Mn2ZrO6 [Pbcn]; r2SCAN; computed E_gap: 1.88 eV
Hf3ZrC3N [Pm-3m]; r2SCAN; computed E_gap: 0.00 eV